rev-vdW-DF2 run on α-cristobalite SiO2(101) surface with 4.9 single silanol groups per nm², band of the torsion of OH bonded to B (mixed with the skeletal bend at B bonded to three O; the lower in wavenumber of 2 such; 2 modes per cell) at the reacting site before the step B-O-H* + Hf(NMe2)4 → B-O-Hf(NMe2)3* + HNMe2 (earlier: BCl3 binds at O-H and loses Cl as HCl, then H2O replaces the grafted group's Cl with OH, releasing HCl (twice)), computational cell 1.6 nm² in area (remark: such values missed their lab check in r2SCAN+rVV10; less sure, as it couples to atoms that were held) finished: intensity-weighted band center in the harmonic approximation = 490 cm-1